Simulation summary

Formula  Symmetry  System  Functional  Remark  Result
Cs2TaOBr5  #107  -  MACE-MPA-0 (machine-learned potential)  without LO-TO splitting  highest optical phonon frequency at Γ 935 cm-1
Mg2Cd2TeSe3  #8  -  r2SCAN meta-GGA  -  conduction-band effective mass 0.17 m_e
Sc6AlGaO  #129  -  SevenNet-0 (machine-learned potential)  -  G_Hill 32.00 GPa; Hill Young's modulus EH 87.25 GPa; maximum zone-centre vibrational frequency of the computational cell 342.5 cm-1; energy relative to the ordered F-43m structure 0.472 meV/atom; Hill-averaged Poisson ratio 0.363; polycrystalline longitudinal sound velocity 6.253 km/s
Mo4CrMn3  #123  biaxially strained by +3% in the (001) plane, cell otherwise fixed  r2SCAN meta-GGA  doubtful  average nearest-neighbor distance ⟨dNN⟩ 2.675 Å; distance from chromium to the closest atom in its first coordination shell 2.650 Å; largest Cr–ligand distance in the first coordination shell 2.650 Å
RbKTiCl6  #82  at the lattice parameters of RbKZrCl6  r2SCAN meta-GGA  -  C33 9.75 GPa; C44 3.21 GPa; Hill-averaged Poisson ratio 0.277; polycrystalline longitudinal sound velocity 2.281 km/s; polycrystalline shear wave velocity 1.268 km/s; ΘD (elastic) 136.4 K
In3GaTe2S2  F222  -  r2SCAN meta-GGA  doubtful: the gap is so narrow that the bands may be inverted  harmonic average of the effective mass of holes over crystal directions 0.336 m_e
Nb2CSe2  #166  biaxially strained by +2% in the (0001) plane, cell otherwise fixed  r²SCAN+D3(BJ)  -  E(ε) − E(0) 12.74 meV/atom; mean in-plane normal stress in the tension-positive convention 5.785 GPa
ordered Sc0.5Ga0.5N  #156  pressure: 1.5 GPa  HSE06 hybrid DFT  -  theoretical E_gap 3.4 eV